[r²SCAN+rVV10] amorphous SiO2 with 4.1 OH per nm², reaction Ru(chd)(CO)3 → Ru(chd)(CO)2* + CO (Ru(chd)(CO)3 = tricarbonyl(1,3-cyclohexadiene)ruthenium) at a full inhibitor layer of acetic acid (bound by AcOH + OH* → C2H3O2* + H2O; 3.4 per nm²), 1.45 nm² cell (remark: not checked against measurements; one patch of a glass that a learned potential made; the slab has a lower form): energy of the transition state with respect to the separated reactants = 1.00 eV, ΔE‡ (from the adsorbed state) = 1.73 eV, ΔE‡ shift of the TS level by the inhibitor (inhibited − uninhibited, best site on each) = 0.13 eV, reaction energy from the separated reactants to the adsorbed products = 0.73 eV, ΔE, separated reactants → separated products = 1.01 eV